First-principles data

formula	space group	system	method	remark	result
amorphous SiO2 with 4.1 OH per nm²	-	MoCl5 adsorbed on a full inhibitor layer of benzotriazole (bound by benzotriazole + OH* → C6H4N3* + H2O; 2.1 per nm²), less one molecule per cell,, 1.45 nm² cell	transition-state theory on r2SCAN+rVV10	not checked against measurements; one patch of a glass that a learned potential made; the reference layer relaxed to a lower form; the slab has a lower form; with estimated vibrations	kB T² d ln k_des/dT for molecular desorption at 400 °C 1.00 eV; log10 of the attempt frequency for molecular desorption in s⁻¹ at 400 °C 17.9; log10[k_des,mol (s⁻¹)] at 250 °C 8.3; log10[k_des,mol (s⁻¹)] at 400 °C 10.5; log10[k_des,mol (s⁻¹)] at 550 °C 11.8
GaAs	F-43m	P substituting for As at the (110) antiphase boundary, after sliding sideways from the ideal structure, charge 0	r2SCAN (VASP)	not checked against measurements; the reference site may not be converged	E_seg at the site nearest the fault plane, negative for binding 0.028 eV; segregation energy at the lowest-energy site near the fault (negative = bound) -0.023 eV
asymmetric 30.0° tilt grain boundary about [0001], (1 -2 1 0)/(1 -1 0 0) in hcp Ru	-	-	DFT (r2SCAN)	not checked against measurements	EGB 2.03 J/m2
H-transfer step from adsorbed CH₃C(CH)NC to the Ni(111) surface, CH₃C(CH)NC* → CH₃C(C)NC* + H*	-	-	rev-vdW-DF2	-	breaking C-H bond distance at the TS 1.53 Å; ν‡ (magnitude of the imaginary frequency, fixed slab) 824 1/cm; q_ads(TS), net Bader charge -0.78 e; ZPVE correction to the forward barrier height -0.14 eV
a-Al₂O₃ (7.2 OH/nm²)	-	reaction HfCp2Me2 → Hf(C5H5)2Me* + Me* (HfCp2Me2 = bis(cyclopentadienyl)dimethylhafnium), 1.11 nm² cell	ωB97M-V//r2SCAN+rVV10	r2SCAN+rVV10 missed its lab check on barriers; includes a surface proton's move; one patch of a glass that a learned potential made; other bonds change too; the slab has a lower form	ETS − EIS, with the adsorbed state as initial state (IS) 1.21 eV
anatase-phase TiO₂ with 2 Er substituted for Ti and 1 O atom removed in a cell of 16 formula units	-	lowest arrangement found, stress-free, space group Pm, the ideal anatase cell's axes a ≤ b, single domain at 0 K and fixed strain	DFT (LDA)	the same calculation in r2SCAN+rVV10 missed its lab check; the anatase cell is probably only metastable; functionals disagree on whether it's polar; the cell is polar, so this may be a frozen ferroelectric's response	effective k value along a over ±1 MV/cm 62.7; field-induced polarization along a at 1 MV/cm 5.47 μC/cm²; ESD at 1 MV/cm along a 2.28 J/cm³
gas-phase DEA reaction ZrO(OH) + e⁻ → Zr(OH)⁻ + O	-	-	CCSD(T)//ωB97X-D3(BJ)	not checked against measurements	0 K thermochemical limit for the reaction 7.22 eV
free-standing (110) film of 7 cation layers cut from zinc blende (F-43m) ZnO	-	indexed on a 4.5 × 4.5 × 4.5 Å cell, bare	r2SCAN+rVV10	not checked against measurements; the k-mesh can miss a band edge	energy from the valence band maximum to the vacuum level (average of both surfaces) 6.11 eV; χ (mean of both faces) 4.68 eV; computed energy band gap (counting any surface states) 1.43 eV
diamond cubic Si	Fd-3m	S_{Si} defect, in its lowest form at each charge	DFT (r2SCAN)	-	V_rel (q = 0) -1.1 Å³; slope of the defect formation energy versus biaxial strain in the (001) plane (tensile positive) for charge state 0 9 meV/%; slope of defect formation energy vs. axial tensile strain, uniaxial stress in the [110] direction, q = 0 4 meV/%
gaseous GeH3(SiH3)	-	name: (silyl)germane	PBE0-D3(BJ)//ωB97X-D3(BJ)	not checked against measurements; the ion is at best metastable	adiabatic electron affinity -0.29 eV; anion VDE 0.96 eV
hydrogenated amorphous silicon carbonitride (SiCN:H) with 39% H (modelled as Si36N22C28H54)	-	reaction Si-CH3 + H2S → Si-SH + CH4 of one molecule with one Si-CH3 bond, at one 1.87 Å bond picked for a low transition state, with the attacked Si bonded to 1 N and 3 C, and the leaving C to 3 H and 1 Si at angles of 111°, 111° and 112° to the bond	r2SCAN on r2SCAN+rVV10 geometries	the same calculation in r2SCAN+rVV10 missed its lab check on reaction energies; the glass is a bond-switching model	reaction energy E_rxn (w.r.t. the isolated molecule and bare glass, by-product outgassed, negative if downhill) -0.84 eV
step MoOCl₄* + Zn* → MoOCl₃* + ZnCl* on Mo(110) with a preadsorbed Zn coverage of 14.3 nm⁻²	-	1.12 nm² cell	harmonic transition-state theory on optB88-vdW//rev-vdW-DF2	the same calculation in rev-vdW-DF2 missed its lab check on clean surfaces' barriers; the barrier may be too low, as DFT didn't follow the whole path; DFT didn't follow the whole path; may be too fast, as any rise to the separated fragments isn't counted	base-10 logarithm of the per-site forward rate constant in s⁻¹ at 200 °C and unit coverages 11.5; base-10 logarithm of the per-site forward rate constant in s⁻¹ at 300 °C and unit coverages 11.7; base-10 logarithm of the per-site forward rate constant in s⁻¹ at 400 °C and unit coverages 11.9